DFT results

r²SCAN predicts that a Zn atom (bonded to 5 O; to 4 O without the defect; 2.54 Å from the defect) at interstitial H (charge -1; as a hydroxyl; nearest metals Zn at 2.5 Å, Zn at 2.5 Å, Zn at 3.2 Å, Ga at 3.6 Å and In at 3.6 Å) in low-density a-InGaZnO4 model with ρ = 4.75 g·cm⁻³ (remark: such values missed their lab check; a learned potential made the glass; metals trap two of the electrons, and in HSE06 such forms are almost never as stable as charge +1) has a ⁶⁷Zn quadrupolar coupling constant C_Q of -9.6 MHz and an EFG asymmetry parameter η of 0.69.
r2SCAN+rVV10 gives a rearranged configuration of a-SiO2 with surface OH after HF adsorption at 2.8 molecules/nm² (periodic surface cell, 1.45 nm² in area) (remark: a rebuilt layer, which a real surface needn't reach; one patch of a glass that a learned potential made) a broken back-bond count per simulation cell of 4.
rev-vdW-DF2//r2SCAN+rVV10 predicts that the reaction H(surface) + HCl(g) → Cl(surface) + H2(g) on H-terminated Si(110) (one H per top Si atom) with 4.8 H per nm² replaced by Cl (periodic surface cell, 1.25 nm² in area) (remark: r2SCAN+rVV10 missed its lab check on metals) has a mean differential reaction energy over the range from zero to this coverage of -0.80 eV and an incremental reaction energy, averaged from 2.4 per nm² up to this coverage of -0.77 eV.
optB88-vdW//rev-vdW-DF2 predicts that SiH(CH3)3* → SiH(CH3)2* + CH3* on Ru(0001) (remark: the same calculation in rev-vdW-DF2 missed its lab check; it probably has a faster way to split) has an E_TS − E_IS, with the adsorbed reactant as initial state of 1.02 eV and an apparent activation energy relative to the gas-phase reactant of 0.51 eV.
HSE06 at r2SCAN's lattice gives P on the Si site in 4H-SiC [P63mc] (4H polytype, charge +1, C3v symmetry, atom: the defect's P, with 4 C as neighbours) an Einstein frequency along the stiffest axis (all other atoms fixed) of 528 1/cm.
HSE06-D3(BJ)//r2SCAN+rVV10 gives the reaction [C6H5S]* + MoCl5 → Cl* + [C6H5S]MoCl4 at a full inhibitor layer of benzenethiol (bound by PhSH + NH2* → C6H5S* + NH3; 3.4 per nm²), less one molecule per cell, on amorphous Si3N4 with 4.3 NH2 and 4.3 NH per 100 Å² of surface (1.16 nm² of surface per supercell) (remark: not checked against measurements; its edge-sharing tetrahedra may be unusually reactive; one patch of a glass that a learned potential made; the slab has a lower form) a ΔE_r for non-interacting reactants going to non-interacting products of 0.10 eV.
B3LYP-D4/C-PCM predicts that the second transition state in the aqueous cleavage of the Al-O bond of [Al(OH)3-OSi(OH)3]⁻ (a cluster model of a silicate of Al) by HF with H3O⁺ (3 further explicit waters, etchant at 1 mol/L, its parts already together, a path on which the metal first binds the new group; at this point: H transfer) has an internuclear distance of the scissile Al–O bond to the leaving group of 1.901 angstrom and an absolute value of the imaginary frequency of 614 1/cm.
r²SCAN gives interstitial As in rutile SnO2 [P42/mnm] (remark: the guest may have taken a host atom's site) an As–O nearest-neighbour bond length for charge +3 of 1.75 angstrom.
rev-vdW-DF2 gives the reaction CH3C(C)NCHCHN* → CH3CC* + NCHCHN* on Al/Ni-terminated NiAl(110) (remark: not checked against measurements) a surface reaction energy ΔE, each adsorbate in its own cell of 0.11 eV.
GGA-PBEsol gives Sb on Al's site in wurtzite AlN [P63mc] (neutral) a d_Sb–N (3 nearest N) of 2.09 angstrom, a stretching force constant between antimony and each of its 3 nearest nitrogen atoms of 10.9 eV/Å², a 4th shortest Sb–N interatomic distance of 2.62 angstrom and a bond-stretching force constant k between Sb and its 4th closest N atom of 0.6 eV/Å².
r2SCAN with HSE06 band edges predicts that Cr on the Zr site in zirconium oxide ZrO2 [Pca21] (remark: less sure for a partly filled d or f shell; the host's gap may be too narrow; this method missed its lab check) has a (2+/1+) CTL above the VBM of 0.96 eV, a (2+/1+) CTL below the CBM of 4.54 eV, a (1+/0) CTL above the VBM of 1.52 eV, a (1+/0) CTL below the CBM of 3.98 eV, a (0/1-) CTL above the VBM of 2.08 eV and a (0/1-) CTL below the CBM of 3.42 eV.
PBEsol + Landauer transport predicts that W segregated at the fcc Rh Σ5 (210)[001] symmetric tilt GB (on Rh sites, solute coverage 3.1 atoms/nm²) (remark: the same calculation in r2SCAN missed its lab check on pure metals' clean boundaries; may not be converged) has a ΔRA relative to the clean boundary of 0.153 fΩ m², an area-specific resistance of 0.471 fΩ m², a mean reflection coefficient for electrons of 52.4 % and a Landauer–Büttiker conductance per unit area of 1.114 ×10¹⁵ S/m².